DFT-PBE gives a (100)-oriented surface of NbMo5 (space group P2/m) (8.3 Å thick film) a work function φ of 3.95 eV.
DFT-PBE gives Sc7InN8 (space group C2/m) a computed widest DOS gap near the Fermi level EF of 0.485 eV and a computed HOMO-LUMO energy gap ΔEHL of 0.485 eV.
RPBE gives N substituting for O in α-cristobalite GeO2 (space group P41212) (1 in 16) a cell spin magnetic moment of 1 μB and a max. atomic spin moment ms of 0.587 μB.
MACE-MPA-0 (machine-learned potential) gives Ga2AlAs3 (space group Imm2) a formation energy from the elements of -0.40 eV per atom.
DFT-r2SCAN predicts that Ga5AlN6 (space group R3) has a formation energy from the elements of -0.82 eV per atom.
PBE+D3(BJ) predicts that a sheet of LiBiCl4 (space group C2/m) (1 layer) has an electron affinity χ of 4.53 eV.
DFT-PBEsol gives a (110)-oriented surface of Heusler VMn2Al (space group Fm-3m) (6.1 Å thick film) (remark: doubtful) a magnetization M of 0.79 μB/atom.
PBE+D3(BJ) gives 1T-TiSe2 (space group P-3m1) a formation energy from the elements of -1.12 eV per atom.
DFT-PBEsol gives Fe3CoNi3 (space group Imm2) a formation energy from the elements of 0.01 eV per atom.
DFT (LDA) gives a (100)-oriented surface of Pd2InAs (space group Pmn2_1) (5.3 Å thick film) a surface formation energy of 1.28 J m⁻².
DFT-PBE gives a (010)-oriented surface of WGeSi (space group Cmmm) (4.0 Å thick film) a density of states within about 0.2 eV of the Fermi energy of 1.020 states/eV per atom.
DFT-PBEsol predicts that Cs2AgAuO2 (space group Fmmm) has a modulus of rigidity (Hill average) of 9.45 GPa, an isotropic Young's modulus in the Voigt–Reuss–Hill (VRH) scheme of 25.22 GPa, a maximum phonon frequency at Γ (simulation cell) of 537.9 1/cm, a mixing enthalpy with respect to I4/mmm CsAuO and I4/mmm CsAgO of -7.149 meV per atom, a Hill-averaged Poisson ratio of 0.335 and a longitudinal wave velocity of the polycrystalline aggregate of 2.443 km/s.